First-principles data

crystal; system; method; remark; Fermi level above the 4H-SiC VBM at which charge states +1 and 0 have equal formation energy [eV]
C dangling bond (backed by three Si, a C adatom over a second-layer C) with added SH near the interface of SiO2 on the polar faces of 4H-SiC; in a-SiO2 0.4 Å from interface 1, the Si-face 4H-SiC(0001)/a-SiO2 interface; HISS; "one site in one model; a lower structure may be missing; the passivant also bonds to other atoms; the defect moves or rebonds away from this site; a nearby site is lower; a lower state of another sort isn't counted; its depth differs with its charge; the same calculation in HSE06 missed its lab check"; 2.41